Calculated properties

We ran MS2 on the tantalum carbide TaC [P6<sub>3</sub>mc] and found that its mean density of states in a window of roughly ±0.4 eV centred on E<sub>F</sub> is 0.406 states/eV per atom.
When RePtS2Te2 [Imm2] (+2% biaxial strain in the (100) plane) is calculated with rSCAN, the mean density of states in a window of roughly ±0.4 eV centred on E<sub>F</sub> is 0.434 states/eV per atom.
We ran revPBE on the Mg-Y compound MgY [P-6m2] and found that its mean density of states in a window of roughly ±0.4 eV centred on E<sub>F</sub> is 1.139 states/eV per atom and its ΔE relative to the CsCl-type structure is 138.8 meV atom⁻¹.
When the Ti-Ta-Ru compound TiTa<sub>5</sub>Ru<sub>6</sub> [P2/m] is calculated with AM05, the mean density of states in a window of roughly ±0.4 eV centred on E<sub>F</sub> is 0.608 states/eV per atom.
We ran DFT (r2SCAN) on B6N5Sb [Cm] and found that its mean density of states in a window of roughly ±0.4 eV centred on E<sub>F</sub> is 0.142 states/eV per atom.
When Nb<sub>2</sub>Re<sub>2</sub>S<sub>3</sub>Se<sub>5</sub> [P3m1] is calculated with DFT (PBEsol), the mean density of states in a window of roughly ±0.4 eV centred on E<sub>F</sub> is 0.766 states/eV per atom.
When the lithium titanium oxide LiTi<sub>8</sub>O<sub>13</sub> [R-3] (at 8 GPa) is calculated with DFT (PBE), the mean density of states in a window of roughly ±0.4 eV centred on E<sub>F</sub> is 0.285 states/eV per atom.
When AlB<sub>2</sub>As<sub>3</sub> [P3m1] (-0.8% biaxial strain in the (0001) plane) is calculated with DFT (LDA), the mean density of states in a window of roughly ±0.4 eV centred on E<sub>F</sub> is 0.207 states/eV per atom, the strain energy is 2.098 meV atom⁻¹ and the mean in-plane stress σ<sub>∥</sub> (positive = tensile) is -2.509 GPa.
When the niobium tantalum silicide NbTaSi<sub>4</sub> [Pmma] is calculated with DFT (PBE), the mean density of states in a window of roughly ±0.4 eV centred on E<sub>F</sub> is 0.388 states/eV per atom.
When Mo7CrN8 [Cm] is calculated with DFT (PBE), the mean density of states in a window of roughly ±0.4 eV centred on E<sub>F</sub> is 0.439 states/eV per atom.
We ran DFT (PBE) on the indium hydride InH<sub>3</sub> [Pm-3m] and found that its mean density of states in a window of roughly ±0.4 eV centred on E<sub>F</sub> is 0.118 states/eV per atom.
We ran RPBE on the Fe-Co-Ni compound Fe<sub>3</sub>Co<sub>2</sub>Ni<sub>7</sub> [P-4m2] and found that its mean density of states in a window of roughly ±0.4 eV centred on E<sub>F</sub> is 0.730 states/eV per atom, its spin polarisation near the Fermi level is -53.97 % and its maximum site-projected spin moment is 2.856 μ_B.